Simulation summary

Ti on Al's site in wurtzite AlN (space group P63mc) (net spin 0 μB at charge +1 and 1 μB at charge 0) was studied in HISS + one-dimensional multiphonon theory with HSE06 coupling (remark: from an extrapolated curve; other routes probably dominate; such values missed their lab check badly, and real capture can be far faster), where its electron capture cross section by direct multiphonon emission at 300 K for the defect in charge state +1 equals 2.9e-22 cm². Within harmonic transition-state theory on RPBE//rev-vdW-DF2, the reaction Rh(C2H4)2(Cp)* → Rh(cyclo[CCHCHCHCH])(C2H4)2* + H* on Rh(211) precovered with 1.7 (Cp) per nm² (1.78 nm² cell) (remark: the layer rearranges into a higher form than its reference, and a lower one may exist; the search may have missed a lower arrangement of the layer; may be too fast, as any rise to the separated fragments isn't counted) is found to have a log10 γ (reaction probability per gas-phase collision with the surface, no blocking by the layer, 300 °C) of -20.0. Within TASK, an N vacancy with added OH near the interface of Si3N4 on the polar faces of GaN (1.2 Å into the amorphous Si3N4 from interface 1, the Ga face, (0001), of GaN against Si3N4) (remark: one site in one model; shallow levels aren't counted; the passivant doesn't stay bonded at the defect) is found to have a lowest-energy charge state with the Fermi level at the GaN valence band edge of 2 e and a stable charge state for the Fermi level at the GaN conduction band minimum of 0.00 e. Mn on Ce's site in ceria (CeO2) (space group Fm-3m) was studied in DD-RSH-CAM (remark: this method missed its lab check), where its highest stable charge q equals 2 e.